Computed values

Task: estimate the PBEsol ΔSCF on r²SCAN+rVV10 geometries result for a C atom (bonded to 3 H and O; C-O 1.40 Å; one of 2 alike) of intact adsorbed Hf(OMe)4 on O(2×1)/Mo(110) with threefold-hollow adsorption at θ_O = 0.5 (surface coverage 0.89 nm⁻²) (remark: not checked against measurements; the hole is probably overscreened in this small cell).
Answer: core-level C 1s binding-energy shift (relative to C bonded to 3 H and O in gaseous Hf(OMe)4, after adding the adsorbate-free surface's work function) -0.39 eV

Task: estimate the PBEsol ΔSCF on r²SCAN+rVV10 geometries result for a C atom (bonded to 3 H and O; one of 4 alike) of intact adsorbed Hf(OMe)4 on a-Si3N4 with 4.3 NH2/nm² and 4.3 NH/nm² (surface coverage 0.86 nm⁻²) (remark: not checked against measurements; one small patch, and a learned potential made the glass; the surface is metastable, as it has a lower form).
Answer: C 1s BE shift referenced to C with 3 H and one O as bonded neighbours in Hf(OMe)4 vapour -1.49 eV

Q: What does PBEsol ΔSCF on r²SCAN+rVV10 geometries give for a C atom (bonded to 3 H and Ga, and to Ru of the surface; one of 3 alike) of intact adsorbed GaMe3 on adsorbate-free Ru (0001) facet (surface coverage 0.99 nm⁻²) (remark: not checked against measurements; at best metastable, as a reacted form is lower)?
A: The C 1s core-level shift relative to C bonded to 3 H and Ga in gas-phase GaMe3, with the work function of the adsorbate-free surface added is -1.03 eV.

Task: estimate the PBEsol ΔSCF on r²SCAN+rVV10 geometries result for a C atom (in C4H10Al; bonded to 3 H and C; one of 2 alike) of the adsorbed product of the step Si-H* + AlEt3 → Si-AlEt2* + C2H6 on Si(100)-(2×1), with one H on each dimer atom (coverage 0.85 per nm²) (remark: not checked against measurements; the product may have lower forms).
Answer: EB(C 1s) − EB(C 1s of C bonded to 3 H and C in gaseous AlEt3) -0.88 eV

Q: What does HSE06 ΔSCF on r²SCAN+rVV10 geometries give for a C atom (in a molecule with no bond to the surface; bonded to 3 H and Si; one of 3 alike) of intact adsorbed SiMe3(NMe2) on am-SiO2 with a surface OH concentration of 4.1 per nm² (surface coverage 0.69 nm⁻²) (remark: not checked against measurements; one small patch, and a learned potential made the glass; the surface is metastable, as it has a lower form)?
A: The ΔBE(C 1s) vs. C bonded to 3 H and 1 Si in Me3SiNMe2(g) is -0.27 eV.

Q: What does r²SCAN ΔSCF on r²SCAN+rVV10 geometries give for a C atom (in CH4AlO; bonded to 3 H and Al) of the adsorbed product of the step O-AlMe2* + H2O → O-AlMe(OH)* + CH4 (earlier: AlMe3 monomer binds at O-H and loses Me as CH4) on hydroxyl-covered (0001) face of alpha-Al2O3 bearing 15.3 bridged OH groups per square nanometre (surface coverage 0.73 nm⁻²) (remark: not checked against measurements; the product may have lower forms)?
A: The C 1s photoelectron binding-energy shift ΔEb, taking C bonded to 3 H and Al in gaseous (CH3)3Al as zero is -2.11 eV, the C 1s XPS binding energy shift due to initial-state effects, relative to C attached to 3 H and Al in trimethylaluminum (TMA) vapor is -1.31 eV and the final-state (screening) part of the C 1s shift (relative to C bonded to 3 H and Al in gaseous AlMe3) is -0.80 eV.

Task: estimate the RPBE ΔSCF on r²SCAN+rVV10 geometries result for a C atom (bonded to O and 2 C, and to Ru of the surface) of intact adsorbed acetone on bare RuAl(110) (coverage 1.00 per nm²) (remark: not checked against measurements).
Answer: core-level C 1s binding-energy shift (relative to C bonded to O and 2 C in gaseous acetone, after adding the adsorbate-free surface's work function) -3.56 eV

Task: estimate the PBEsol ΔSCF on r²SCAN+rVV10 geometries result for a C atom (bonded to O and 2 C, and to O of the surface) of intact adsorbed hexafluoroacetylacetone (enol) on OH-terminated m-HfO2(-111) (terminal OH: 2.3 nm⁻², bridging OH: 2.3 nm⁻²) (surface coverage 0.76 nm⁻²) (remark: not checked against measurements; at best metastable, as a reacted form is lower; a bond of the surface opens).
Answer: change in carbon 1s binding energy from that of carbon bonded to O and 2 C in gaseous hexafluoroacetylacetone at heavy-atom distances of 1.31, 1.36 and 1.52 Å -0.25 eV

Q: What does r²SCAN ΔSCF on r²SCAN+rVV10 geometries give for a C atom (in CF2; bonded to 2 F, and to Ta of the surface) of reacted CF4 (split into CF2 (on Ta) and 2 × F (on Ta)) on distorted, bare (100) slab of cubic TaN (surface coverage 0.65 nm⁻²) (remark: not checked against measurements; the thin slab distorts; the surface is metastable, as it has a lower form; the slab is probably too thin, so it may be 0.4 eV off; other products may be lower)?
A: The shift in C 1s core ionisation energy (binding energy plus adsorbate-free surface work function) relative to carbon attached to 4 F in CF4 gas is -12.40 eV, the initial-state (IS) shift of the C 1s core-electron binding energy from that of C attached to 4 F in gaseous CF4, corrected by adding the adsorbate-free surface's work function is -5.83 eV and the screening contribution ΔE_scr to the C 1s XPS shift from C with 4 F nearest neighbours in CF4 vapour, after adding the surface's pre-adsorption work function is -6.57 eV.

Q: What does r²SCAN ΔSCF on r²SCAN+rVV10 geometries give for a C atom (bonded to 2 H and C, and to Si of the surface; one of 2 alike) of intact adsorbed C2H4 on bare CoSi2(111) slab whose topmost trilayer is Si–Co–Si (surface coverage 0.91 nm⁻²) (remark: not checked against measurements)?
A: The binding-energy shift ΔEB of the C 1s level from that of C bound to 2 H and one C in gaseous C2H4 after addition of the adsorbate-free surface's work function φ is -2.07 eV, the initial-state contribution to the C 1s core-level shift relative to C bonded to 2 H and C in gas-phase C2H4 (work function of the adsorbate-free surface added) is 1.05 eV and the screening contribution to the C 1s binding energy shift with respect to C bound to 2 H and C in gaseous C2H4 (adsorbate-free surface work function added) is -3.12 eV.

Task: estimate the HSE06 ΔSCF result for a C atom (bonded to 1 H at 1.08 Å and 3 Si at 1.85 to 1.89 Å; bonded to the added H; 2.2 Å into the 4H-SiC from the interface) at a Si vacancy with added 4 H (charge 0; 1.9 Å into the 4H-SiC from the interface) in a stack of SiO2/4H-SiC(11-20) structure after nitridation (remark: atoms' shifts narrowly missed their lab check; one small model of the interface).
Answer: ΔBE (C 1s, same atom, with defect minus without) -0.05 eV

Task: estimate the RPBE ΔSCF on r²SCAN+rVV10 geometries result for a C atom (in CH3; bonded to 3 H, and to 3 W of the surface; one of 2 alike) of reacted InMe3 (split into CH3In (on W) and 2 × CH3 (on W)) on bare W(110) (coverage 0.88 per nm²) (remark: not checked against measurements; other products may be lower).
Answer: chemical shift ΔEb of the C 1s core level, vacuum-referenced by adding the adsorbate-free surface's work function, relative to C bound to 3 H and In in an isolated In(CH3)3 molecule -0.14 eV